Compound; Space group; Case; Theory; LTC in the direction of easiest heat flow at 300 K from the phonon Boltzmann equation at the r2SCAN level [W/m-K]; Average lattice thermal conductivity κL at 300 K without isotope scattering (Boltzmann transport equation, r2SCAN) [W/m-K]; Proportion of heat-carrying phonon scattering due to four-phonon interactions in an r2SCAN BTE calculation at 300 K [%]; Phonon MFP at 50% of cumulative κL at 300 K from the Boltzmann transport equation with r2SCAN [nm]; BTE-calculated LTC along the a axis at 300 K using r2SCAN [W/m-K]; κL along b at 300 K (r2SCAN, phonon BTE) [W/m-K]
Te5S; C2, No. 5; temperature: 300; r2SCAN+rVV10; 1.88; 1.34; 6.9; 22.6; 1.27; 0.83